DFT results

α-cristobalite SiO2(101) with single silanols (one OH per surface Si) at 4.9 per nm², reaction O-H* + HfBr4 → O-HfBr3* + HBr (first ligand exchange), surface cell area 1.63 nm²
functional: HSE06-D3(BJ)//r²SCAN+rVV10
remark: not checked against measurements
energy of adsorption before reaction, with negative values for bound states: -1.22 eV
E_rxn (separated products vs. separated reactants): -0.68 eV
reaction energy from separated reactants to separated products, best site found: -0.74 eV
E(adsorbed products) − E(separated reactants), before desorption: -0.97 eV
desorption energy E_des (gaseous product): 0.29 eV

amorphous Si3N4 with surface densities of 4.3 NH2 and 4.3 NH per nm², reaction [C4H10N]H* + RuO4 → [C4H10N]ORuO2(OH)* at a full inhibitor layer of butylamine (bound by BuNH2 → C4H11N*; 1.7 per nm²), surface cell area 1.16 nm², p = 10 Pa
functional: transition-state theory on rev-vdW-DF2//r²SCAN+rVV10
remark: not checked against measurements; its edge-sharing tetrahedra may be unusually reactive; its electronic state is in doubt; one patch of a glass that a learned potential made; the slab has a lower form; with estimated vibrations
log10(k_−1/s⁻¹) for the reverse step at 250 °C: -3.1
log10 of the reactive sticking coefficient at 250 °C: -2.5

wurtzite gallium mononitride in P6_3mc, No. 186, B_Ga–V_Ga pair, charge -3, atom: B with 4 N at 1.50 to 1.72 Å, part of the defect
functional: r²SCAN
B Bader charge q (ground state): 2.18 e

reaction Cu(acac)2* → Cu(acac)* + acac* on Al-terminated θ-CuAl2(001), acac: acetylacetonate
functional: harmonic transition-state theory on optB88-vdW//rev-vdW-DF2
remark: the same calculation in rev-vdW-DF2 missed its lab check on barriers; the saddle has no imaginary mode on a rigid slab; the surface itself rearranges; it probably has a faster way to split
log10 of the reaction probability per gas-surface collision at 300 °C: 0.0

amorphous In-Ga-Zn oxide (In:Ga:Zn = 10:1:1), In atom (neighbours O at 2.04, 2.05, 2.10, 2.24 and 2.32 Å; nearest metal In at 3.06 Å; 2.05 Å from the defect) at an O vacancy (charge +2; the missing O was bonded to 2 In and 1 Ga; nearest metals In at 2.0 Å, In at 2.2 Å, Ga at 2.3 Å, In at 3.6 Å and Zn at 3.8 Å)
functional: r²SCAN
remark: not checked against measurements; a learned potential made the glass; includes a lasting rearrangement of the glass; without the cell's charged background, about 0.2 eV higher per unit of positive charge; with the core hole its sign may differ
initial-state indium 1s core-electron binding energy minus its mean value in the film without defects: 0.28 eV
initial-state In 1s core-level shift (CLS) from the same atom's binding energy in the pristine structure: 0.63 eV

amorphous In-Ga-O with In:Ga = 1:1, In atom (neighbours O at 2.04, 2.06, 2.13, 2.18 and 2.27 Å; nearest metal Ga at 3.01 Å; 5.11 Å from the defect) at an O vacancy (charge +1; the missing O was bonded to 2 In and 1 Ga; nearest metals In at 2.0 Å, Ga at 3.1 Å, In at 3.1 Å, Ga at 3.2 Å and Ga at 3.2 Å)
functional: r²SCAN
remark: a learned potential made the glass; this form is never the stable one in HSE06
site-projected s spin magnetisation (PAW sphere): 0.004 electrons
atomic p spin population (PAW sphere): 0.002 electrons
on-site d spin population (PAW sphere): 0.001 electrons

bare Ru(0001), HfCl4 adsorbed on a full inhibitor layer of CF3COOH (bound by CF3COOH → C2O2F3* + ½ H2; 6.3 per nm²), less one molecule per cell,, 1.57 nm² cell, gas at 10 Pa
functional: transition-state theory on r²SCAN+rVV10
remark: not checked against measurements; with estimated vibrations
log10 θ_eq of the intact molecule at 250 °C, neglecting reactions: -10.2

Si40C44H60 model of a-SiC:H at 42 at% H, one HF molecule, at the minimum-energy site of one simulation cell, centre 2.5 Å from the closest atom of the guest-free glass, closest contact H···C = 1.87 Å
functional: PBE0-D3(BJ) on r²SCAN+rVV10 geometries
remark: not checked against measurements; the glass is a bond-switching model
dissolution energy (referenced to the free gas, negative if favorable): -0.38 eV

amorphous Al2O3 film surface with an areal OH density of 7.2/nm², reaction [C4H9O3P]H* + MoF6 → [C4H9O3P]MoF5* + HF at a full inhibitor layer of butylphosphonic acid (bound by BuPO3H2 + OH* → PC4H10O3* + H2O; 5.4 per nm²), less one molecule per cell,, surface cell area 1.11 nm², p = 10 Pa
functional: transition-state theory on optB88-vdW//r²SCAN+rVV10
remark: not checked against measurements; from a constrained structure, not a true saddle; one patch of a glass that a learned potential made; the reference layer relaxed to a lower form; the slab has a lower form; with estimated vibrations
log10(r_net / s⁻¹) per site at 250 °C, competing reactions neglected: 0.5
log10(r_net / s⁻¹) per site at 400 °C, competing reactions neglected: 0.0
log10(r_net / s⁻¹) per site at 550 °C, competing reactions neglected: -0.2

tricarbonyl(2,3-dimethylbutadiene)ruthenium adsorbed on diamond(100)-(2×1), with one H on each dimer atom, not dissociated, surface concentration 0.99E14 cm-2
functional: r²SCAN+rVV10
closest-contact distance between adsorbate H and surface H atoms not bonded to each other: 2.03 Å

strontium osmium phosphide (SrOs2P2) in I4/mmm, No. 139, r2SCAN-relaxed structure
functional: HSE
(ρ₀λ)_a, constant mean free path: 21.6 ×10⁻¹⁶ Ω m²
c-axis ρ₀λ figure of merit in the constant-mean-free-path approximation: 24.2 ×10⁻¹⁶ Ω m²
ρ_0λ from the directionally averaged conductivity in the constant-mean-free-path approximation: 22.4 ×10⁻¹⁶ Ω m²

metallic silver in Fm-3m, No. 225, Ti_Ag center
functional: GGA-PBEsol
remark: this method missed its lab check
isotropic elastic dipole (positive for lattice expansion): -0.1 eV

aqueous [Zn(C2H3O2)(H2O)5]⁺, octahedral, singlet, ligand bound by 1 carboxyl O; ligand, in any protonation state: acetate
functional: ωB97M-V/SMD//B3LYP-D4 with no outer waters
Wiberg bond index between Zn and the carboxyl O of the ligand: 0.15
smallest Wiberg bond order among the Zn–OH2 bonds: 0.10
largest Zn–water Wiberg bond order: 0.12

gaseous Zn(CF3)2, name: bis(trifluoromethyl)zinc
functional: r²SCAN-D4//ωB97X-D3(BJ)
remark: not checked against measurements
adiabatic ionisation energy: 9.87 eV
adiabatic electron affinity (AEA): 1.06 eV
vertical photodetachment energy of the anion: 2.22 eV

C-doped Σ7 (321)[-111] symmetric tilt grain boundary of bcc Mo, interstitially segregated, 1.08 solute atoms per square nanometre
functional: r²SCAN
minimum C–Mo separation: 2.08 Å
q_Bader(C solute): -1.47 e
segregation-induced normal expansion of the grain boundary, relative to the undecorated boundary: 0.04 Å

amorphous InGaZnO4 with a low mass density of 5.24 g cm⁻³, Zn atom (bonded to 4 O; 2.57 Å from the defect) at interstitial H (charge +1; as a hydroxyl; nearest metals Zn at 2.6 Å, Zn at 2.6 Å, In at 2.8 Å, In at 2.9 Å and Ga at 3.2 Å)
functional: r²SCAN
remark: not checked against measurements; a learned potential made the glass; without the cell's charged background, about 0.2 eV higher per unit of positive charge; with the core hole its sign may differ
initial-state zinc 1s core-electron binding energy minus its mean value in the film without defects: 0.14 eV
initial-state Zn 1s core-level shift (CLS) from the same atom's binding energy in the pristine structure: 0.21 eV

gas-phase reaction InF2(OH) → InF(OH) + F
functional: a collision-limit estimate on r²SCAN-D4//PBE0-D3(BJ)
remark: not checked against measurements
upper-bound log10 k(p→∞) at 200 °C, with k in s⁻¹: -30.1
upper-bound log10 k(p→∞) at 300 °C, with k in s⁻¹: -21.9
upper-bound log10 k(p→∞) at 400 °C, with k in s⁻¹: -16.1

dissociative electron attachment to gas-phase GeO(OH)2 forming OH⁻ and GeO(OH)
functional: PBE0-D3(BJ)//ωB97X-D3(BJ)
remark: not checked against measurements
thermodynamic threshold (T = 0 K): 2.15 eV

Br in place of one Al atom 4.4 Å below the Al/Ir-terminated IrAl(110) surface
functional: BEEF-vdW on rescaled rev-vdW-DF2 geometries
remark: the same calculation in rev-vdW-DF2 missed its lab check on pure metals
substitutional formation energy E_f (μ_Br from gaseous HBr minus 1/2 H2, μ_Al from bulk solid Al): 7.28 eV

gas-phase protolysis Ru(C2H5)Cp(CO)2 + CH3OH → Ru(CH3O)Cp(CO)2 + C2H6
functional: PBE0-D3(BJ)//ωB97X-D3(BJ)
remark: the same calculation in ωB97M-V missed its lab check on transition metals' reaction enthalpies
molar reaction enthalpy Δ_rH at T = 298 K: 13.9 kJ mol⁻¹

amorphous Ga-Zn-O with Ga:Zn = 1:5, O atom (neighbours Ga at 1.84 Å (which has 3 O), Zn at 1.95 Å (4 O), Zn at 1.96 Å (4 O); 2.88 Å from the defect) at an O vacancy (charge +1; the missing O was bonded to 1 Ga and 2 Zn; nearest metals Ga at 1.8 Å, Zn at 2.0 Å, Zn at 2.7 Å, Zn at 2.8 Å and Zn at 2.8 Å)
functional: HSE06 on r²SCAN geometries
remark: not checked against measurements; a learned potential made the glass; this form is never the stable one in HSE06
A_iso(¹⁷O): -40.9 MHz
smallest-magnitude principal value of the ¹⁷O hyperfine tensor: -26.7 MHz
intermediate-magnitude principal value of the ¹⁷O hyperfine tensor: -27.3 MHz
largest-magnitude ¹⁷O A-tensor principal component: -68.5 MHz

fragmentation of a free IrBr molecule into atomic iridium and the Br⁻ anion upon electron capture
functional: PBE0-D3(BJ)//ωB97X-D3(BJ)
remark: not checked against measurements
thermodynamic threshold (T = 0 K): -0.23 eV

α-gallia, Au_Ga center
functional: r²SCAN
d_NN(Au–O) at q = -1: 2.09 Å
Δr(Au) from the lattice site, q = -1: 0.22 Å
d_NN(Au–O) at q = -2: 2.13 Å
Δr(Au) from the lattice site, q = -2: 0.72 Å

aqueous-phase attack of the H2F3⁻ ion that cleaves the Si–N bond of SiF3-NHSiH3 (a cluster representing silicon nitride), 3 additional explicit H₂O, etchant at 1 mol L⁻¹, associative reaction path
functional: r²SCAN-D4/SMD//B3LYP-D4
remark: this method missed its lab check
ΔG(separated reactants → adduct IM3) at 25 °C: -68.5 kJ mol⁻¹
G(TS4) − G(separated reactants) for H transfer at 25 °C: -52.2 kJ mol⁻¹
relative Gibbs energy of intermediate 4 (adduct, 25 °C, separated reactants taken as zero): -56.6 kJ mol⁻¹
Gibbs free energy of the fifth transition state (Si–N bond cleavage) relative to the separated reactants at 25 °C: -30.3 kJ mol⁻¹
Gibbs free energy change from the separated reactants to the product complex at 25 °C: -66.5 kJ mol⁻¹